Task: estimate the r²SCAN result for Nb2Cu(101) surface (No. 140) (5.7 Å film).
Answer: calculated band gap Eg 0.0 eV

Q: What does HISS give for LaZn4(110) surface (No. 63) (21.3 Å film)?
A: The calculated band gap Eg is 0.0 eV.

Q: What does PET-OMat-S (machine-learned potential) give for the (001) surface of Ni4Al (I4/m) (5.3 Å film)?
A: The surface formation energy is 2.3 J/m².

Q: What does r²SCAN give for SrYSe2F(100) surface (No. 129) (6.1 Å film)?
A: The E_vac − EF is 4.9 eV.

Task: estimate the HSE06+D3(BJ) result for ordered W0.5Mo0.5S1.5Se0.5 (No. 12).
Answer: calculated band gap Eg 1.3 eV

Q: What does GGA-PBEsol give for the (110) surface of V2NiCu (P4/mmm) (8.8 Å film)?
A: The calculated band gap Eg is 0.0 eV.

Q: What does r²SCAN give for Ti6Cu4In5Pb (No. 38)?
A: The mean Pb–neighbor distance (12 nearest neighbors) is 2.999 angstrom.

Task: estimate the B1WC result for the point defect V_{Li}⁰ in Li4NpO5 (No. 87) (30-atom cell).
Answer: calculated energy separation between the highest filled and lowest empty states 1.665 eV, total spin magnetic moment of the cell 2 μB and maximum local spin moment 1.180 μB